Compound & Symmetry & System & Functional & ΔE$_{form}$(H_i, q = +1, E$_F$ = E$_{VBM}$) from DD-RSH-CAM with a H$_2$(g) reservoir [eV] \\
\hline
clausthalite (PbSe) & - & H$_{\mathrm{i}}$ center & the study of a defect in DD-RSH-CAM (with r2SCAN+rVV10's lattice and size correction) & 1.36 \\
ZnO & - & H$_{\mathrm{i}}$ center & the study of a defect in DD-RSH-CAM (with r2SCAN's lattice and size correction) & -1.90 \\
orthorhombic Zn$_2$TiO$_4$ & No. 74 & H$_{\mathrm{i}}$ center & the study of a defect in DD-RSH-CAM (with r2SCAN's lattice and size correction) & -2.31 \\
rhombohedral MgIn$_2$N$_2$ & No. 166 & H$_{\mathrm{i}}$ center & the study of a defect in DD-RSH-CAM (with r2SCAN's lattice and size correction) & -0.45 \\